DFT results

amorphous SiO2 with free OH at a surface density of 1.4 groups/nm², recoil ejection of O from the surface, kick along the outward normal to the O atom, which has 2 O-Si bonds to the surface and lies 0.64 Å below the highest atom, 1.45 nm² cell at 0 K
functional: r2SCAN molecular dynamics
remark: not checked against measurements; a learned potential made the glass
outward kinetic energy left to the O once it has escaped (estimated after a recoil of 11.25 eV): 0.40 eV
outward kinetic energy left to the O once it has escaped (estimated after a recoil of 13.29 eV): 2.80 eV

amorphous InGaZnO4 with a low mass density of 4.75 g cm⁻³, Ga atom (neighbours O at 1.81, 1.82, 1.84 and 1.90 Å; nearest metal Ga at 3.08 Å), defect-free, quenched sample 8
functional: r2SCAN ΔSCF
remark: not checked against measurements; a learned potential made the glass
core-level Ga 2p binding-energy shift (relative to its element's mean in the defect-free film): -0.43 eV

CoCp2 adsorbed on amorphous Al2O3 with 7.2 OH per nm², coverage 0.90 per nm², intact
functional: ωB97M-V//r2SCAN+rVV10
remark: not checked against measurements; one small patch, and a learned potential made the glass; the surface is metastable, as it has a lower form
adsorption energy (negative if bound): -0.93 eV

Si(100)-(2×1) with the dangling bond of each dimer atom saturated by H, band of the C-C stretch of CH3 bonded to C (mixed with the rock of CH3 bonded to N; rock of CH3 bonded to C; one mode per cell) at the reacting site after the step Si-H* + Hf(NEtMe)4 → Si-NEtMe* + HfH(NEtMe)3, 1.2 nm² cell
functional: PBEsol
remark: the product may have lower forms
mean length of the stretching bonds: 1.519 Å

Mo (space group Im-3m), Mo-vacancy-assisted migration of Mo-site Ti, path: the lowest for long-range travel
functional: r2SCAN
remark: a rival form or path lies close; the same calculation in PBEsol missed its lab check
lowest principal value of the saddle's elastic dipole less the ground state's orientation average (positive if it expands the crystal): -4.0 eV
middle principal value of the saddle's elastic dipole less the ground state's orientation average (positive if it expands the crystal): 3.3 eV
highest principal value of the saddle's elastic dipole less the ground state's orientation average (positive if it expands the crystal): 3.4 eV

the bcc W(110) / 11 atomic planes of N-terminated rock-salt TiN(111) / bcc W(110) junction, listed from the bottom up, matched at 10:9:10 surface cells, strained by up to 1.3%, close-packed rows parallel
functional: PBEsol with spin–orbit coupling + Landauer transport
remark: the same calculation in r2SCAN missed its lab check on sharp joins of pure metals; an idealized interface
specific resistance: 2.83 fΩ m²
mean electron reflection probability: 67.9 %
Landauer conductance per area: 0.2404 ×10¹⁵ S/m²

T-phase (P42/nmc) HfO2 (110) film with 3 layers of metal ions and vacuum on both sides, indexed on a 3.6 × 3.6 × 5.2 Å cell, bare
functional: one-shot HSE06 on r2SCAN+rVV10 orbitals and geometries
remark: not checked against measurements
energy of the crystal that it was cut from relative to the bulk monoclinic (P21/c) phase: 155.5 meV per cation

bare Ru(0001), C atom (in CH3; bonded to 3 H, and to 3 Ru of the surface) of reacted Pt(MeCp)Me3 (split into C2H6Pt (on Ru), C6H7 (on Ru) and CH3 (on Ru)), coverage 0.99 per nm²
functional: RPBE ΔSCF on r2SCAN+rVV10 geometries
remark: its lab check passed, but had no case like this; other products may be lower
core-level C 1s binding energy (from the Fermi level, calibrated to one measured line): 284.27 eV

Cu (space group Fm-3m), cleavage along the (110) plane, cut between atomic planes 1.26 Å apart
functional: RPBE on rescaled r2SCAN geometries
remark: not checked against measurements
relaxed work of separation (both faces together, in the 1×1 cell): 2.63 J/m²
rigid work of separation (both faces together, unrelaxed): 2.71 J/m²
peak traction (in rigid separation, estimated at r2SCAN's peak opening): 17.5 GPa

Mo-doped W(100) (one substitutional dopant, site 3.1 Å below the surface)
functional: rev-vdW-DF2
remark: this method missed its lab check on pure metals
substitution energy (Mo taken from solid Mo, W returned to solid W): -0.02 eV
segregation energy (from the like site 4.6 Å deep, negative if this site is favored): 0.02 eV

beta-Si3N4 (space group P6_3/m), substitutional As on the Si site (As_Si), charge 0, spin 1/2, about Cs symmetry, nucleus: N with 2 Si at 1.68 to 1.71 Å and 1 As at 1.93 Å, 1.93 Å from the atom with the most spin, mean of 2 alike
functional: r2SCAN on HSE06 geometries
remark: this charge is never the stable one; in a test radical the isotropic part was over 25% off the all-electron value
isotropic ¹⁴N hyperfine coupling a: 96.8 MHz
axial ¹⁴N hyperfine coupling b (A∥ = a + 2b): 11.1 MHz

aqueous conversion of [TaF2(OH)4]⁻ (octahedral, singlet) to [TaOF2(OH)2(H2O)]⁻ (octahedral, singlet), balanced by liquid water
functional: LC-ωPBE-D3(BJ)/SMD//B3LYP-D4 with no outer waters
remark: not checked against measurements
standard Gibbs energy change at 25 °C: 2.5 kJ/mol

gaseous PN, name: phosphorus mononitride
functional: CCSD(T)//ωB97X-D3(BJ)
remark: not checked against measurements
adiabatic ionization energy: 11.85 eV
vertical electron affinity: -0.04 eV
adiabatic electron affinity: 0.11 eV
anion vertical detachment energy: 0.11 eV

WF + F⁻ channel of DEA to gaseous WF2
functional: ωB97M-V//ωB97X-D3(BJ)
remark: not checked against measurements; a ground state's spin is unsure
thermochemical threshold energy at 0 K: 3.27 eV